Q: What does RPBE give for diffusion of Ir along the fcc Rh Σ5 (310)[001] symmetric tilt GB (remark: the same calculation in r2SCAN missed its lab check)?
A: The energy change on segregation from the lowest-energy site in bulk Rh (negative if energetically favourable) is -0.04 eV.